transition-state theory on HSE06-D3(BJ)//r²SCAN+rVV10 predicts that the reaction Ge2H5* → GeH2* + GeH3* (decomposition of an adsorbed fragment; the group's GeH3 moves to a surface Si atom that is bonded to its site, and its Ge atom bonds to a surface Si atom that is bonded to its site) at neighbouring atoms of two dimers in one row (Si-Ge2H5 and Si-H) on Si(001)-(2×1), bare except at the reaction site (2.36 nm² supercell) (remark: r2SCAN+rVV10 missed its lab check on barriers; a state with two lone dangling bonds may have a lower, spin-polarized form) has a log10 of k in 1/s for the activated step at a temperature of 400 °C of 9.1, a log10 of k in 1/s for the activated step at a temperature of 600 °C of 9.9, a log10 of k in 1/s for the activated step at a temperature of 800 °C of 10.4 and a log10 of k in 1/s for the activated step at a temperature of 1000 °C of 10.7.

PW6B95-D3(BJ)//ωB97X-D3(BJ) predicts that the gas-phase reaction Si(OCH3)3(CH2CH2CH3) + Si(OH)(OSiH3)3 → Si(OCH3)2(CH2CH2CH3)(OSi(OSiH3)3) + CH3OH (second reactant: a molecular model of a lone silanol; surface modeled: silica) (remark: not checked against measurements) has a ΔH_rxn at 298 K of -45.4 kJ mol⁻¹.

rev-vdW-DF2//r²SCAN+rVV10 gives the reaction H* + H* → H2(g) (recombinative desorption) at neighbouring atoms of two dimers in one row (Ge-H and Ge-H) on H-covered Si(001)-2×1, with its top layer of Ge (2.36 nm² supercell) (remark: not checked against measurements; its electronic state is in doubt) a reaction energy ΔE before by-product desorption, products adsorbed of 1.41 eV and a desorption energy of the gaseous product of 0.12 eV.

vdW-DF2 gives Ga(CH3)3/TiN(100) (clean surface) (0.86 intact molecules per nm²) a shortest adsorbate–surface Ga–N distance of 2.28 Å.

r2SCAN gives an O atom (bonded to 2 In and 1 Ga; 3.72 Å from the defect) at interstitial H (charge -1; as H on metal; nearest metals In at 1.8 Å, In at 1.9 Å, Zn at 2.6 Å, Ga at 2.8 Å and In at 3.4 Å) in amorphous InGaZnO4 with a low mass density of 5.24 g cm⁻³ (remark: not checked against measurements; a learned potential made the glass; usually not the lowest form at this charge; includes a lasting rearrangement of the glass; without the cell's charged background, about 0.2 eV higher per unit of positive charge; with the core hole its sign may differ) an O 1s binding energy shift in the initial-state approximation, relative to the O mean in the pristine film of 0.36 eV and a defect-induced initial-state shift in the O 1s binding energy of the same atom of 0.12 eV.

LC-ωPBE-D3(BJ)/SMD//B3LYP-D4 gives the aqueous cleavage of the Ti-N bond of Ti(OH)3-NHTi(OH)3 (a cluster model of the oxidised surface of a nitride of Ti) by H2SO4 (3 further explicit waters, etchant at 1 mol/L, its parts already together, a path on which the metal first binds the new group) (remark: this method missed its lab check; rough, as its top isn't a saddle; the metal has fewer neighbors than in many solids, so may react far more easily than its film; the metal may hold too few waters; ωB97M-V's barriers on metals are below measured ones; forms with a further bridge, which can be much lower, were left out) a maximum Gibbs energy rise from the reactants or any minimum to a later transition state at 25 °C of 43.6 kJ mol⁻¹ and a log10(k_Eyring/s⁻¹) per bond at 25 °C with 1 mol/L pre-associated etchant of 5.2.

a mean-field microkinetic model on optB88-vdW//rev-vdW-DF2 (worse than guessing on published processes) predicts that thermal Ru ALD on the Ru(0001) surface with Ru(EtCp)(DMPD) precursor followed by CH3CH2OH co-reactant (doses: 10 Pa for 2 s then 100 Pa for 10 s, with 5 s purges, dmpd: 2,4-dimethylpentadienyl) (remark: this model missed its lab check; the model has no sink for the precursor's carbon, so any that stays limits growth; no growth of Ru, with solid C favoured; that may be false, as this functional puts deposition too far uphill) has a net growth per cycle (GPC) of Ru at 100 °C of 0.00 atoms/nm², a net growth per cycle (GPC) of Ru at 200 °C of 0.00 atoms/nm², a net growth per cycle (GPC) of Ru at 300 °C of 0.00 atoms/nm² and a net growth per cycle (GPC) of Ru at 400 °C of 0.00 atoms/nm².

rev-vdW-DF2 on r²SCAN+rVV10 geometries gives free-standing defect-free h-BN monolayer with one Pt adatom, at 2% biaxial tensile strain (remark: the same calculation in r2SCAN+rVV10 missed its lab check) an E_sheet + E_free atom − E_sheet+atom at the most stable site of 1.91 eV and an energy at the penetration transition state, referenced to the free atom of 3.76 eV.

PBE0-D3(BJ) predicts that the gas-phase reaction ReO3(OiPr) → ReO3H + Me2CO (remark: not checked against measurements) has an enthalpy of reaction at 298 K of 134.9 kJ mol⁻¹ and a ΔS(298 K, 1 bar) for the reaction of 173 J/(mol K).

DD-PBE0 on HSE06 geometries gives phosphorus replacing nitrogen in GaN (gallium nitride) (q = +1, S = 1/2, approximately C1 symmetry) a summed spin population Σρ(Ga) of 0.06 electrons, a summed spin population Σρ(N) of 0.62 electrons and a summed spin population Σρ(P) of 0.32 electrons.

HSE06-D3(BJ)//r²SCAN+rVV10 predicts that 2,2,6,6-tetramethyl-3,5-heptanedione (enol) adsorbed on methylated amorphous SiO2 (a model of SiOCH), with 2.8 Si-CH3 and 1.4 OH per nm² (1.45 nm² cell) (remark: not checked against measurements; one patch of a glass that a learned potential made; the slab may have a lower form) has a molecular ΔE_ads (negative for binding) of -1.16 eV.

HSE06-D3(BJ)//r²SCAN+rVV10 gives the reaction C3H7Cl2Si* + H2O → C3H8Cl2OSi + H* at a full inhibitor layer of trichloro(propyl)silane (bound by Si(nPr)Cl3 + H* → SiC3H7Cl2* + HCl; 2.6 per nm²) on NH2/NH-terminated amorphous Si3N4 (4.3 NH2/nm², 4.3 NH/nm²) (surface cell area 1.16 nm²) (remark: r2SCAN+rVV10 missed its lab check on layers' densities and losses; its edge-sharing tetrahedra may be unusually reactive; one patch of a glass that a learned potential made; the slab has a lower form) an adsorbed-product state energy with respect to the isolated reactants of -0.48 eV, a ΔE_rxn (separated reactants → separated products) of 0.38 eV and a desorption energy of the gaseous by-product of 0.86 eV.

ωB97M-V/SMD//B3LYP-D4 gives the aqueous cleavage of the Si-Si bond of SiF2-Si on an edge of a ten-atom cage cut from silicon and capped with H, as on a (100) face (a cluster model of silicon) by water (3 further explicit waters, in pure water, associative path) (remark: this method missed its lab check) an electronic energy of the reactant complex relative to the isolated reactants of -26.0 kJ mol⁻¹, an electronic energy of TS1 (Si–O bond formation and H transfer) relative to the separated reactants of -1.6 kJ mol⁻¹, a ΔE_elec of the first intermediate (adduct) vs. separated reactants of -28.5 kJ mol⁻¹, an electronic energy of the second transition state (Si–Si bond breaking) with respect to the isolated reactants of 6.7 kJ mol⁻¹, an electronic energy of the bond-cleaved second intermediate (new substituent at the center) measured from the reactants at infinite separation of 2.7 kJ mol⁻¹ and an E(TS3) − E(separated reactants) for the step with 2 H transfers of 15.9 kJ mol⁻¹.

r²SCAN+rVV10 predicts that bare Al(100) following chlorine adsorption, 9.4 × 10¹⁴ cm⁻² Cl added (1.27 nm² supercell) (remark: a rebuilt layer, which a real surface needn't reach) has a back bonds broken per computational cell of 27.

LC-ωPBE + transition-state theory with a kT/h prefactor predicts that an undercoordinated As with one dangling bond, two bonds to Ga and one to Al near the interface of Al2O3-capped, As-terminated GaAs(001) (1.0 Å into the GaAs from interface 2, the lower As-terminated (001) face of GaAs against Al2O3, total charge 0, reaction: among the atoms of As• + HF, a step that breaks As-H and Al-F and forms As-H and Al-F) (remark: one path at one site in one model; a more direct path may be much lower; the dangling bond's spin starts on another atom; an end point may not be fully relaxed; more than one step, with one saddle converged; not checked against measurements) has a common logarithm of the forward rate coefficient in s⁻¹, with zero-point correction, at 125 °C of -10.3, a common logarithm of the forward rate coefficient in s⁻¹, with zero-point correction, at 400 °C of -0.6, a log10 k_−1 (k_−1 in s⁻¹, reverse step, ZPE-corrected) at 125 °C of 6.2 and a log10 k_−1 (k_−1 in s⁻¹, reverse step, ZPE-corrected) at 400 °C of 9.2.

scalar-relativistic r²SCAN gives a pair of neutral Cd and Hf atoms in vacuum (spin-polarized (unrestricted), lowest state found) a number of unpaired electrons (nα − nβ) at r = 0.4 Å of 4, a number of unpaired electrons (nα − nβ) at r = 0.45 Å of 4, a number of unpaired electrons (nα − nβ) at r = 0.5 Å of 4, a number of unpaired electrons (nα − nβ) at r = 0.6 Å of 6, a number of unpaired electrons (nα − nβ) at r = 0.7 Å of 4 and a number of unpaired electrons (nα − nβ) at r = 0.8 Å of 4.